Simulation summary

C2H6 adsorbed on Ir(100) by detailed balance with unit sticking on r2SCAN+rVV10//rev-vdW-DF2 (remark: the same calculation in rev-vdW-DF2 missed its lab check on binding energies) => log₁₀ of the desorption rate coefficient in s⁻¹ at 200 °C 10.1, log₁₀ of the desorption rate coefficient in s⁻¹ at 300 °C 10.7, log₁₀ of the desorption rate coefficient in s⁻¹ at 400 °C 11.1
LaCl3(10-10), reaction La(OCH3)2* + Cl* + CH3OH(g) → La(OCH3)3* + HCl(g) at a top La atom (originally bonded to 8 Cl), 1.96 nm² cell by ωB97M-V//r2SCAN+rVV10 (remark: not checked against measurements; a state may be metastable) => reaction energy of ligand uptake 0.71 eV